Calculated properties

B2 Co1 Ru1 (space group I-4m2, No. 119) by DFT (r2SCAN) -> density of electronic states g(E) within roughly 0.2 eV on either side of the Fermi level 0.479 states/eV per atom